DFT results

Crystal  Symmetry  System  Functional  Remark  Result
monoclinic W<sub>2</sub>MoGeSi<sub>5</sub>  #8  -1.5% uniaxial strain along [001]  DFT-PBE  -  density of states within about 0.2 eV of the Fermi energy 0.119 states/eV per atom; energy relative to the unstrained structure 3.499 meV atom⁻¹; applied uniaxial stress (σ > 0 for tension) -5.362 GPa
orthorhombic AgGa<sub>3</sub>  #65  -  DFT-r2SCAN  -  density of states within about 0.2 eV of the Fermi energy 0.338 states/eV per atom; mean Fermi speed 11.89 10⁵ m/s
MnFe2Ni3  P4/mmm  -0.8% biaxial strain in the (001) plane  DFT (LDA)  -  density of states within about 0.2 eV of the Fermi energy 1.153 states/eV per atom; spin polarization ratio near the Fermi energy -13.44 %; highest spin moment of any atom 2.097 μ_B; energy relative to the unstrained structure 1.441 meV atom⁻¹; average of the two in-plane principal stresses (tension taken as positive) -3.184 GPa
AlCu  P-6m2  on the lattice of TiCu  DFT-PBEsol  -  density of states within about 0.2 eV of the Fermi energy 0.285 states/eV per atom; mean Fermi speed 9.406 10⁵ m/s
rhombohedral NbZrCN  #160  on the lattice of HfZrCN  revTPSS  -  density of states within about 0.2 eV of the Fermi energy 0.355 states/eV per atom; mean Fermi speed 6.252 10⁵ m/s
orthorhombic SrZrGe<sub>2</sub>Si<sub>2</sub>  #44  -  DFT-PBEsol  -  density of states within about 0.2 eV of the Fermi energy 0.371 states/eV per atom
monoclinic ordered NbAs<sub>0.25</sub>P<sub>0.75</sub>  #5  +3% shear strain between [001] and [010]  DFT (LDA)  doubtful  density of states within about 0.2 eV of the Fermi energy 0.111 states/eV per atom
Cu2ZnPbS4  I-4  -  WC  doubtful  density of states within about 0.2 eV of the Fermi energy 0.264 states/eV per atom
rhombohedral PbTiN<sub>2</sub>  #166  at 2 GPa  DFT-PBE  -  density of states within about 0.2 eV of the Fermi energy 0.153 states/eV per atom; mean Fermi speed 2.954 10⁵ m/s
cubic V<sub>3</sub>Si  -  -  LDA (VWN)  -  density of states within about 0.2 eV of the Fermi energy 1.555 states/eV per atom
orthorhombic ordered Hf<sub>0.8</sub>Ti<sub>0.2</sub>C  #71  -0.8% biaxial strain in the (100) plane  DFT-PBEsol  -  density of states within about 0.2 eV of the Fermi energy 0.140 states/eV per atom; energy relative to the unstrained structure 2.995 meV atom⁻¹; average of the two in-plane principal stresses (tension taken as positive) -4.729 GPa
orthorhombic Mn<sub>2</sub>FeNi<sub>3</sub>  #65  -  DFT-PBE  -  density of states within about 0.2 eV of the Fermi energy 1.222 states/eV per atom; spin polarization ratio near the Fermi energy 8.34 %; highest spin moment of any atom 2.276 μ_B
tetragonal KBiHf<sub>2</sub>Se<sub>6</sub>  #123  -  DFT-r2SCAN  doubtful  density of states within about 0.2 eV of the Fermi energy 0.050 states/eV per atom
orthorhombic Pd<sub>3</sub>Au<sub>3</sub>Sn<sub>2</sub>  #25  -0.8% biaxial strain in the (001) plane  DFT (LDA)  -  density of states within about 0.2 eV of the Fermi energy 0.408 states/eV per atom
trigonal SnMoS<sub>4</sub>  #156  on the lattice of SnMoSe4  rev-vdW-DF2  doubtful  density of states within about 0.2 eV of the Fermi energy 0.370 states/eV per atom
trigonal GaAlNSb  #156  -  DFT (LDA)  -  density of states within about 0.2 eV of the Fermi energy 0.374 states/eV per atom
tetragonal AuAlTeSe  #129  -  DFT-PBE  -  density of states within about 0.2 eV of the Fermi energy 0.252 states/eV per atom
fcc In  -  -  revPBE  -  density of states within about 0.2 eV of the Fermi energy 0.479 states/eV per atom; mean Fermi speed 13.87 10⁵ m/s
cubic ZrSi  #216  at 12 GPa  DFT-PBEsol  -  density of states within about 0.2 eV of the Fermi energy 0.653 states/eV per atom
FeNiB  Ima2  -  DFT-PBEsol  -  density of states within about 0.2 eV of the Fermi energy 0.790 states/eV per atom; spin polarization ratio near the Fermi energy -34.38 %; highest spin moment of any atom 1.827 μ_B
tetragonal BaSrNbTiO<sub>6</sub>  #99  +2.4% biaxial strain in the (001) plane, other dimensions held  DFT-PBEsol  -  density of states within about 0.2 eV of the Fermi energy 0.215 states/eV per atom; energy relative to the unstrained structure 18.43 meV atom⁻¹; average of the two in-plane principal stresses (tension taken as positive) 9.389 GPa
rock salt InTe  -  -  PBE+D3  -  density of states within about 0.2 eV of the Fermi energy 0.487 states/eV per atom
orthorhombic ZrV<sub>2</sub>N<sub>3</sub>  #71  -  DFT-PBE  -  density of states within about 0.2 eV of the Fermi energy 0.723 states/eV per atom
ε-Ag<sub>3</sub>Sn  #59  +2.4% biaxial strain in the (010) plane, other dimensions held  rSCAN  -  density of states within about 0.2 eV of the Fermi energy 0.279 states/eV per atom